{"compound": "Ti2NbCN2", "space_group": "Imm2", "system": "(010) surface, 6.4 Å film", "method": "DFT (r2SCAN)", "surface energy γ [J/m^2]": 1.56}
{"compound": "SSeTeZn3", "space_group": "P3m1", "system": "neutral S vacancy, (0001) biaxial strain ε = +0.75% (indexed on the ordered crystal's axes), 24 atoms per cell, elemental reference states", "method": "LAK", "remark": "doubtful: it includes the strain energy of another functional's geometry", "ΔEf [eV]": 3.76}
{"compound": "BaNi2AsP", "space_group": "I4mm", "system": "(100) surface, 5.9 Å film", "method": "DFT (PBEsol)", "workfunction [eV]": 3.37}
{"compound": "wurtzite AlN", "space_group": "P63mc", "system": "(10-10) surface, 13.5 Å film", "method": "DFT (PBE)", "remark": "doubtful: it includes the strain energy of another functional's geometry", "surface energy γ [J/m^2]": 2.17}
{"compound": "diamond cubic Si(111) surface", "system": "18.8 Å thick hydrogen-passivated film", "method": "revPBE", "CBM depth below vacuum [eV]": 3.81}
{"compound": "MoSSe", "space_group": "P-6m2", "system": "Sb substituting for Mo (next to 6 S), 1 in 8", "method": "r²SCAN+D3(BJ)", "remark": "doubtful", "total magnetic moment per cell [μ_B]": 0.188, "largest on-site spin moment [μ_B]": 0.041}
{"compound": "BiSb3Se3Te3", "space_group": "Cm", "system": "2D sheet, 1L", "method": "SCAN", "ionization potential (IP) [eV]": 5.29}
{"compound": "AlAuGa", "space_group": "R-3m", "method": "DFT (PBE)", "N(E) within ~0.4 eV of EF [states/eV per atom]": 0.277}